Simulation summary

Calculations on Sb substituting for P (site 4 of 4) in GaAl5P4As2 [Cm] (1 in 12) with HSE06@PBE yield a calculated largest energy gap near the Fermi level of 2.204 eV and a calculated HOMO-LUMO gap of 2.204 eV.
Calculations on a (101̄0) slab of PbSnS₂ (about 8 Å thick ({211} on the underlying cubic axes)) with GGA-PBEsol yield a cell parameter a of 4.112 Å, a b-axis length of 20.18 Å, an average nearest-neighbor distance of 2.657 Å and a thickness d from the bottommost to the topmost atom of 6.767 Å.